Crystal & Space group & Case & Functional & Remark & Result \\
\hline
cubic Al$_{3}$BaMn & Pm$\bar{3}$m & neutral barium antisite on the aluminum site (Ba$_\text{Al}$), calculated in a cell of 40 atoms & DFT (r2SCAN) & doubtful & density of states within about 0.4 eV of the Fermi level 0.325 states/eV per atom \\
beta-chromium heminitride & - & nitrogen-site arsenic (As$_\text{N}$) (site 1 of 2), doped with 11.1% arsenic & hybrid DFT (HSE06) & - & density of states within about 0.4 eV of the Fermi level 0.408 states/eV per atom \\
TaMoN & P4/nmm & - & r2SCAN+rVV10 & - & density of states within about 0.4 eV of the Fermi level 0.269 states/eV per atom \\
tetragonal AuPt$_{3}$Si$_{4}$Sr$_{2}$ & P$\bar{4}$m2 & gold-site gallium (Ga$_\text{Au}$), 1 in every 4 substituted & DFT (r2SCAN) & - & density of states within about 0.4 eV of the Fermi level 0.382 states/eV per atom \\
tetragonal AuPd$_{2}$Sc$_{5}$ & I4/mcm & neutral missing scandium atom (v$_\text{Sc}$) (12-fold site), calculated in a cell of 32 atoms & DFT (r2SCAN) & - & density of states within about 0.4 eV of the Fermi level 1.033 states/eV per atom \\
Ir5Co9 & P3m1 & Au substituting for Ir (site 3 of 5), 20% Au & DFT (r2SCAN) & - & density of states within about 0.4 eV of the Fermi level 0.840 states/eV per atom; spin polarisation near the Fermi level -44.96 %; net spin moment of the cell 19.67 μB; largest spin moment on one atom 2.108 μB \\
orthorhombic Ga$_{7}$Ni$_{5}$Sc & Imm2 & gallium-site silicon (Si$_\text{Ga}$) (next to 7 Ga, 6 Ni and 1 Sc), doped with 14.3% silicon & r2SCAN+rVV10 & doubtful: the average over energy may be far from the value at the Fermi level itself, and can even change the other way & density of states within about 0.4 eV of the Fermi level 0.427 states/eV per atom \\
Au5Sn & R32 & Y substituting for Sn, 1 in 4 & optB88-vdW & - & density of states within about 0.4 eV of the Fermi level 0.303 states/eV per atom \\
tetragonal CCoPtY$_{2}$ & P4/mmm & cobalt-site zinc (Zn$_\text{Co}$), 1 in every 6 substituted & DFT (r2SCAN) & - & density of states within about 0.4 eV of the Fermi level 0.467 states/eV per atom \\
Nb3WSe8 & - & neutral W-on-Nb antisite (site 3 of 3) in a sheet, 36-atom cell & hybrid DFT (HSE06) & - & density of states within about 0.4 eV of the Fermi level 0.302 states/eV per atom \\
trigonal HfS$_{7}$Sn$_{3}$Te & P3m1 & - & optB86b-vdW & - & density of states within about 0.4 eV of the Fermi level 0.166 states/eV per atom \\
Ta5Cu4Ge4 & P-1 & neutral Ta-on-Cu antisite, 26-atom cell & HISS & - & density of states within about 0.4 eV of the Fermi level 0.261 states/eV per atom \\
trigonal Cu$_{2}$Sb$_{2}$SnSr & P$\bar{3}$m1 & neutral missing antimony atom (v$_\text{Sb}$), calculated in a cell of 24 atoms & BEEF-vdW & - & density of states within about 0.4 eV of the Fermi level 0.392 states/eV per atom \\
Ca2Pt3PdGe4 & P-4m2 & neutral Ge vacancy (site 1 of 3), 30-atom cell & r2SCAN+D3(BJ)+SOC & - & density of states within about 0.4 eV of the Fermi level 0.487 states/eV per atom \\
tetragonal PtRh$_{2}$Sc & P4/mmm & scandium-site hafnium (Hf$_\text{Sc}$), 1 in every 8 substituted & DFT (r2SCAN) & - & density of states within about 0.4 eV of the Fermi level 0.799 states/eV per atom \\
cubic CrMnV$_{2}$ & Fm$\bar{3}$m & neutral interstitial nitrogen (N$_\text{i}$), calculated in a cell of 32 atoms & DFT (LDA) & - & density of states within about 0.4 eV of the Fermi level 0.697 states/eV per atom \\